- gas-phase dissociative electron attachment e⁻ + GaMe2(CH2tBu) → GaMe2 + CH2tBu⁻: r²SCAN-D4//ωB97X-D3(BJ) (remark: not checked against measurements) thermochemical threshold energy at 0 K 2.90 eV
- gas-phase dissociative electron attachment e⁻ + SiPhCl2 → SiCl2⁻ + Ph: B2GP-PLYP-D3(BJ)//ωB97X-D3(BJ) (remark: not checked against measurements) thermochemical threshold energy at 0 K 1.41 eV
- gas-phase dissociative ionization e⁻ + Hf(NH2)(NMe2) → Hf(NMe2) + NH2⁺ + 2 e⁻: PBE0-D3(BJ)//ωB97X-D3(BJ) (remark: not checked against measurements) thermochemical threshold energy at 0 K 15.43 eV
- gas-phase dissociative ionization e⁻ + AlMe2(NHtBu) → AlMe(NHtBu) + CH3⁺ + 2 e⁻: ωB97M-V//ωB97X-D3(BJ) (remark: not checked against measurements) thermochemical threshold energy at 0 K 13.41 eV
- the gas-phase dissociative ionization e⁻ + 2-C5F8 → CF3CFCCCF3⁺ + F + 2 e⁻, parent molecule: octafluoro-2-pentyne: PBE0-D3(BJ)//ωB97X-D3(BJ) thermochemical threshold energy at 0 K 13.54 eV
- gas-phase dissociative electron attachment e⁻ + Al(MeCp)Me2 → Al(MeCp)Me + CH3⁻: B2GP-PLYP-D3(BJ)//ωB97X-D3(BJ) (remark: not checked against measurements) thermochemical threshold energy at 0 K 3.28 eV
- gas-phase ion-pair formation e⁻ + SiF2(OtBu) → SiF2⁻ + OtBu⁺ (rearranged) + e⁻: B2GP-PLYP-D3(BJ)//ωB97X-D3(BJ) (remark: not checked against measurements) thermochemical threshold energy at 0 K 8.59 eV
- the gas-phase ion-pair formation e⁻ + HfF3Cl → HfF2Cl⁺ + F⁻ + e⁻: PBE0-D3(BJ)//ωB97X-D3(BJ) (remark: not checked against measurements) thermochemical threshold energy at 0 K 11.48 eV
- gas-phase ion-pair formation e⁻ + Te(NHMe)2 → Te(NHMe)⁻ + NHMe⁺ (rearranged) + e⁻: PBE0-D3(BJ)//ωB97X-D3(BJ) (remark: not checked against measurements) thermochemical threshold energy at 0 K 6.54 eV
- gas-phase EI fragmentation pathway Ru(CO)3(NH3) + e⁻ → [Ru(CO)3]⁺ + NH3 + 2e⁻: B2GP-PLYP-D3(BJ)//ωB97X-D3(BJ) (remark: not checked against measurements) thermochemical threshold energy at 0 K 9.36 eV
- gas-phase electron-impact dissociative ionization e + OsOF3 → OsF3⁺ + O + 2e: PBE0-D3(BJ)//ωB97X-D3(BJ) (remark: not checked against measurements) thermochemical threshold energy at 0 K 14.90 eV
- process SiH(NH2)(g) + e⁻ → Si(NH2)(g) + H⁺(g) + 2e⁻: ωB97M-V//ωB97X-D3(BJ) (remark: not checked against measurements) thermochemical threshold energy at 0 K 16.69 eV
- process IrO2I2(g) + e⁻ → IrO2I(g) + I⁺(g) + 2e⁻: B2GP-PLYP-D3(BJ)//ωB97X-D3(BJ) (remark: not checked against measurements; includes a large, rough spin-orbit shift; spin-contaminated) thermochemical threshold energy at 0 K 10.55 eV
- gas-phase dissociative ionization e⁻ + Mo(NtBu)(OH)2 → Mo(NtBu)(OH) + OH⁺ + 2 e⁻: PBE0-D3(BJ)//ωB97X-D3(BJ) (remark: not checked against measurements; a ground state's spin is unsure) thermochemical threshold energy at 0 K 16.93 eV
- gas-phase dissociative ionization e⁻ + Ir(EtCp) → Ir⁺ + EtCp + 2 e⁻: B2GP-PLYP-D3(BJ)//ωB97X-D3(BJ) (remark: not checked against measurements; includes a large, rough spin-orbit shift; a ground state's spin is unsure) thermochemical threshold energy at 0 K 11.96 eV
- gas-phase dipolar dissociation Si(CF3)3 + e⁻ → Si(CF3)2⁺ (rearranged) + CF3⁻ + e⁻: PBE0-D3(BJ)//ωB97X-D3(BJ) (remark: not checked against measurements) thermochemical threshold energy at 0 K 8.51 eV